* (50-51) twin boundary in WC-type TaN: RPBE (remark: not checked against measurements; a lower structure may exist) work of separation (W_sep) 2.88 J/m²
* (21-34) twin interface in Hf (hcp): RPBE (remark: not checked against measurements) work of separation (W_sep) 2.78 J/m²
* Cu-Cu contact between fcc (111) faces with interfacial O at 28.6 at/nm², order bottom → top, close-packed rows parallel, leads in twin relation: r2SCAN (remark: this method missed its lab check; an idealized interface; the parted faces rebuild; a lower structure may exist) work of separation for the easiest cleavage plane 1.22 J/m²
* Σ59 (553)[1-10] symmetric tilt grain boundary in rock-salt TiN: PBEsol (remark: not checked against measurements) work of separation (W_sep) 3.72 J/m²